MnP-type platinum monogermanide(0 0 1) slab [No. 62], 9.1 Å film
functional: DFT-PBE
work function: 4.68 eV

calcium chloride (CaCl2) [No. 225], (1 1 1) surface, 15.3 Å film
functional: HSE06@PBE
conduction band minimum below the vacuum level: 1.82 eV

InGaAlP3 [Cm], (010) surface, 8.0 Å film
functional: HSE06@PBE
ionisation energy: 5.92 eV

InGaSSe [No. 160], 2D form, 3 layers
functional: PBE0
calculated minimum direct band gap: 2.246 eV

orthorhombic iridium monosilicide(1 0 0) slab, 13.9 Å film
functional: DFT-PBE
E_surf: 2.49 J/m2

Sc2AlN3(1 1 0) slab [No. 139], 11.0 Å film
functional: rev-vdW-DF2
conduction band minimum below the vacuum level: 3.22 eV

MoPt2-type VNi2(1 1 0) slab, 10.3 Å film
functional: DFT-PBE
E_surf: 2.24 J/m2

CaGe, (001) thin film, about 8 Å thick, with La for the outermost Ca
functional: DFT-r2SCAN
electronic DOS in a window of about ±0.2 eV centered on the Fermi energy: 0.318 states/eV per atom

AgCuCd [No. 74]
functional: DFT-PBEsol
calculated band gap: 0.00 eV

InGaSe2 [No. 8], 2D form, 2 layers
functional: DFT (LDA)
calculated band gap: 1.01 eV

PbSnTe2 [No. 123]
functional: DFT-PBEsol
unit cell dimension a: 4.506 angstrom
c: 6.370 angstrom
mass density: 7.461 g/cm3
mean nearest-neighbour distance: 3.185 angstrom
average distance between Te and its 6 nearest neighbours: 3.186 angstrom

HfTi2Fe(1 1 0) slab [No. 123], 6.3 Å film
functional: PET-OMat-S (machine-learned potential)
E_surf: 1.66 J/m2

TiNbN2 [P-6m2], (11-20) surface, 4.4 Å film
functional: DFT-r2SCAN
work function: 3.78 eV

MoReSe4 [No. 8], 2D form, 2 layers
functional: rev-vdW-DF2
electronic DOS in a window of about ±0.2 eV centered on the Fermi energy: 0.445 states/eV per atom

RuCoSi2(1 0 0) slab [No. 4], 9.1 Å film
functional: MACE-MPA-0 (machine-learned potential)
E_surf: 2.37 J/m2

Ge2SSe [No. 160], Cu substitutional on Ge (Cu_Ge) (site 1 of 2), 25% Cu
functional: DFT (LDA)
remark: doubtful
c: 19.40 angstrom
doped-site bond distance d_avg, averaged over the 6 nearest neighbours: 2.669 angstrom
relative change in volume per atom: -4.491 %

BiFe2AlO6 [No. 146], neutral vacant Al site (Va_Al), 40-atom cell
functional: r²SCAN0
remark: doubtful
calculated largest spacing between adjacent energy levels near the Fermi level: 1.707 eV

SbVSe4 [No. 10], 2D form, 2 layers
functional: DFT-PBE
net magnetic moment μ: 0.09 μ_B/atom

Li2ClF(1 1 0) slab [No. 123], 7.1 Å film
functional: DFT-PBEsol
calculated minimum direct band gap: 6.205 eV

Fe2CoNiB2(1 1 0) slab [No. 42], 5.3 Å film
functional: DFT-PBE
work function: 4.30 eV

Li2AgCd [F-43m], (110) surface, 9.1 Å film
functional: DFT-PBEsol
E_surf: 0.85 J/m2

Ge2SiC [No. 115], Al substitutional on Si (Al_Si), 1 in 8
functional: rev-vdW-DF2
electronic DOS in a window of about ±0.4 eV centered on the Fermi energy: 0.152 states/eV per atom

cerussite (lead carbonate), (0 0 1) surface, 8.6 Å film
functional: HSE06@PBE
calculated minimum direct band gap: 4.995 eV
experimental value: bulk PbCO3 (Pnma): band gap 4.4 eV

GaAl2As3(0 1 0) slab [No. 44], 18.1 Å film
functional: DFT-r2SCAN
remark: doubtful: it includes the strain energy of another functional's geometry
E_surf: 0.88 J/m2

β-TaNO(0 0 1) slab, 5.1 Å film
functional: HSEsol
calculated band gap: 2.98 eV
experimental value: bulk TaNO (P21/c): band gap 2.5 eV

MgZn4S5(1 0 0) slab [No. 82], 8.6 Å film
functional: DFT-PBE
conduction band minimum below the vacuum level: 4.22 eV

Sn4GeC3 [No. 215]
functional: PET-OMAD-S (machine-learned potential)
K0: 99 GPa

α-NaAlO2 [R-3m], Si substituting for Al, under +1.2% of biaxial strain in the (0001) plane (on the ordered crystal's own axes), 1 in 7
functional: DFT-PBE
unit cell dimension a: 2.935 angstrom
c: 16.47 angstrom
doped-site bond distance d_avg, averaged over the 6 nearest neighbours: 1.874 angstrom
relative change in volume per atom: 2.461 %

hexagonal diamond Sn [P63/mmc], (0001) surface, 7.6 Å film, hydrogen-capped
functional: rSCAN
calculated minimum direct band gap: 0.420 eV
experimental value: bulk Sn (α, Fd-3m): band gap 0.0 eV (0 K)

AgNaBr2 [No. 166], Se substitutional on Br (Se_Br), 1 in 14
functional: DFT-PBEsol
unit cell dimension a: 4.129 angstrom
c: 19.71 angstrom
doped-site bond distance d_avg, averaged over the 6 nearest neighbours: 2.798 angstrom
relative change in volume per atom: -0.498 %

calcium sulphate (CaSO4) [No. 216], (1 1 0) surface, 9.0 Å film
functional: DFT-PBEsol
conduction band minimum below the vacuum level: 2.46 eV

Ge2STe(0 1 0) slab [No. 8], 4.0 Å film
functional: DFT-PBEsol
calculated minimum direct band gap: 1.219 eV